crystal & space group & system & method & remark & result \\
\hline
V₂Co & I4/mcm & - & DFT-r2SCAN & - & crystallographic density Dx 7.181 g/cm^3; mean distance to the closest neighbouring atom 2.401 Å; cell parameter a 5.625 Å; c-axis lattice parameter 4.701 Å; mean bond length at the V site for 15-fold coordination 2.768 Å \\
Sr₂Au₃Ga & Pmm2 & Zn atom occupying a Ga lattice site, 1 in 4 & DFT-PBEsol & - & ΔE_sub 0.31 eV \\
Tl₂HgGeTe₄ & I-42m & - & TASK & - & calculated Eg^dir 1.101 eV \\
MnAu₉Ag₂ & P4/mmm & - & DFT-PBEsol & not the ground state & D(E) averaged from about 0.4 eV below to about 0.4 eV above EF 0.357 states/eV per atom; degree of spin polarisation around EF -19.93 %; maximum atom-resolved spin moment 4.166 μB \\
Hf₂VC₃ & P-3m1 & Ge atom occupying a C lattice site (next to 3 Hf and 3 V), 1 in 12 & DFT-r2SCAN & doubtful & ΔE_sub 2.40 eV \\
Ge2Bi2Te5 & R3m & - & rVV10 & - & calculated widest gap in the density of states around EF 0.265 eV; calculated energy gap between occupied and unoccupied states 0.265 eV \\
Mn4NiAuN2 & P-6m2 & - & SevenNet-0 (machine-learned potential) & without LO-TO splitting & top zone-centre optical mode 358 cm^-1 \\
HfZrSSe₃ & P2/m & neutral Hf self-interstitial, 24-atom cell, from the pure elements & r2SCAN+D3(BJ) & doubtful & E_form -1.51 eV \\
CaFeSbO₅ & C2/c & Mn atom occupying a Fe lattice site, 1 in 4 & DFT-HSE06 & - & calculated widest gap in the density of states around EF 2.791 eV; calculated energy gap between occupied and unoccupied states 2.791 eV; net spin magnetisation per cell 1 μB; maximum atom-resolved spin moment 3.970 μB \\
CoAgCu₄ & P4mm & - & PBEsol+DMFT & - & highest long-lived on-site d-electron moment in the paramagnetic (PM) phase 1.372 μB; max. d-shell μ_inst 1.747 μB; quasiparticle mass renormalisation 4.441 \\
Ti₂W₂C₃ (110) surface & C2/m & 8.7 Å film & DFT (LDA) & doubtful: it includes the strain energy of another functional's geometry & surface energy 3.43 J/m² \\
TaTi₉Rh₆ & Cm & far pair & r2SCAN+SOC & - & D(E) averaged from about 0.4 eV below to about 0.4 eV above EF 0.806 states/eV per atom \\
Pt₇Ni₄ (100) surface & P-1 & 4.5 Å film & SevenNet-0 (machine-learned potential) & - & surface energy 1.81 J/m² \\
beta-CuCNS & P6₃mc & Al atom occupying a Cu lattice site, 1 in 18 & r2SCAN+D3(BJ) & - & net spin magnetisation per cell 2 μB; maximum atom-resolved spin moment 0.067 μB \\
TiAg₂ (10-11) surface & P6/mmm & 4.5 Å film & DFT-r2SCAN & - & D(E) averaged from about 0.2 eV below to about 0.2 eV above EF 0.969 states/eV per atom \\
Co5Ni4 & I4/mmm & - & PBEsol+DMFT & - & highest long-lived on-site d-electron moment in the paramagnetic (PM) phase 0.956 μB; max. d-shell μ_inst 1.655 μB \\